AlGa$_{7}$P$_{8}$ [F$\bar{4}$3m]; HSE06; theoretical bandgap: 2.3 eV
Ni(SCN)2 [C2/m]; r2SCAN+rVV10; formation energy from the elements: 0.1 eV per atom; vs lab value: formation enthalpy 22.8 kcal/mol, or 0.141 eV/atom (298 K)
BaSrNdSbO6 [F-43m], (210) surface; r2SCAN (remark: may be polar); surface formation energy: 1.2 J/m2
Tl2MgTe2 [Ibam]; r2SCAN; theoretical bandgap: 1.6 eV